compound	symmetry	system	theory	remark	result
tetragonal Pb5Au2O8	I4/mmm, #139	-	PBEsol	-	bulk modulus 97 GPa
Ge7S2Se2Te3	R-3m	-	HSE12	-	calculated band gap 0.6 eV
cubic TaNb2Ru	F-43m, #216	in the TaV2Ru lattice	PBEsol	-	density of states within about 0.2 eV of the Fermi energy 0.494 states/eV per atom; average Fermi velocity 5.833 10⁵ m/s; orientationally averaged unscreened plasma frequency 6.537 eV; (ρλ)_avg over directions 8.664 10⁻¹⁶ Ω m²
Al4NAs2P	P3m1	-	SCAN+rVV10	-	formation energy per atom -0.6 eV/atom
tetragonal Hf2ZrAg	P4/mmm, #123	-	r²SCAN	-	average volume per atom 21 Å3/atom
cubic TiPt2Al	Fm-3m, #225	-	r²SCAN	-	calculated band gap 0.0 eV
rhombohedral Pb4SnS4Se	R-3m, #166	(0001) biaxial strain, ε = -2%	r²SCAN	-	average volume per atom 26 Å3/atom
wurtzite BP	P6_3mc, #186	[0001] axis strained uniaxially by +1.6%	r²SCAN	-	average lateral strain -0.060 %
rhombohedral B2NP	R3m, #160	+4.5% (10-10) biaxial strain, out-of-plane dimension fixed	QSGW	-	calculated band gap 1.1 eV
monoclinic PNO	Cc, #9	(001) biaxial strain, ε = +1.5%	HSE06+BSE	-	binding energy of the first direct exciton 1.507 eV; first bright exciton energy EX 5.946 eV; index of refraction at 589 nm (excitons included) 1.848
orthorhombic CdSiPBi	I2_12_12_1, #24	[010] axis strained by +2.4%, remaining dimensions unchanged	PET-OMat-S (machine-learned potential)	without LO-TO splitting	maximum zone-center phonon frequency (no LO-TO splitting) 382 cm^-1
MgZn2CdSTe3	Pm	-	PBEsol	doubtful	low-frequency dielectric constant 11
rhombohedral LaNiGe2	R-3m, #166	-	PBEsol	-	formation energy per atom -0.7 eV/atom
tetragonal BaCdW2O8	I-4m2, #119	-	PBEsol	-	average volume per atom 17 Å3/atom
cubic Ni3AgN	Pm-3m, #221	(001) biaxial strain, ε = -3%	r²SCAN	-	density of states within about 0.2 eV of the Fermi energy 0.685 states/eV per atom; spin polarization near the Fermi level -46.93 %; maximum local spin moment 0.364 Bohr magnetons; E_strain 23.91 meV per atom; mean biaxial stress (tension positive) -12.45 GPa
half-Heusler ZrCoAs	-	(001) biaxial strain, ε = -1.2%	PET-OMat-S (machine-learned potential)	-	average volume per atom 16 Å3/atom